crystal  case  method  remark  initial-state In 1s core-level binding energy shift relative to the In average in the defect-free film [eV]  In 1s BE shift (initial state only, same atom, defective minus pristine) [eV]
a-InGaZnO (In:Ga:Zn = 4:1:1)  In atom (bonded to 5 O; 3.08 Å from the defect) at an O vacancy (charge +2; the missing O was bonded to 3 In and 1 Ga; nearest metals In at 2.2 Å, In at 2.3 Å, In at 2.4 Å, Ga at 2.4 Å and In at 3.1 Å)  r2SCAN meta-GGA  not checked against measurements; a learned potential made the glass; without the cell's charged background, about 0.2 eV higher per unit of positive charge; with the core hole its sign may differ  0.11  0.33
amorphous In-Ga-Zn oxide (In:Ga:Zn = 3:1:2)  In atom (neighbours O at 2.04, 2.15, 2.16 and 2.29 Å; H at 1.85 Å; nearest metal In at 3.22 Å; 1.85 Å from the defect) at an O vacancy holding one H (charge +1; as H on metal; the missing O was bonded to 2 In, 1 Ga and 1 Zn; nearest metals In at 2.0 Å, In at 2.2 Å, Ga at 2.3 Å, Zn at 2.9 Å and Ga at 3.3 Å)  r2SCAN meta-GGA  not checked against measurements; a learned potential made the glass; without the cell's charged background, about 0.2 eV higher per unit of positive charge; with the core hole its sign may differ  0.21  -0.23
a-InGaZnO (In:Ga:Zn = 2:1:1)  In atom (neighbours O at 2.10, 2.12, 2.12, 2.23, 2.42 and 2.52 Å; nearest metal Zn at 3.27 Å; 3.18 Å from the defect) at interstitial H (charge +1; as a hydroxyl; nearest metals Zn at 2.5 Å, In at 2.7 Å, In at 2.8 Å, In at 3.2 Å and In at 3.2 Å)  r2SCAN meta-GGA  not checked against measurements; a learned potential made the glass; without the cell's charged background, about 0.2 eV higher per unit of positive charge; with the core hole its sign may differ  0.07  0.32
a-InGaZnO (In:Ga:Zn = 2:2:1)  In atom (bonded to 5 O and 1 H; to 5 O without the defect; 2.04 Å from the defect) at interstitial H (charge -1; as H on metal; nearest metals In at 1.9 Å, In at 2.0 Å, In at 2.2 Å, Zn at 2.9 Å and Ga at 3.2 Å)  r2SCAN meta-GGA  not checked against measurements; a learned potential made the glass; usually not the lowest form at this charge; without the cell's charged background, about 0.2 eV higher per unit of positive charge; with the core hole its sign may differ  -0.22  -0.16